{"formula": "wurtzite-phase AlN (0001) layer between two grounded Re (0001) contacts", "case": "8 cation planes thick, hcp Re strained to fit the film, abrupt single-domain model", "xc": "PBEsol on r2SCAN+rVV10 geometries", "remark": "not checked against measurements", "out-of-plane electric field in the film (negative if it opposes the polarization) [MV/cm]": 1.5}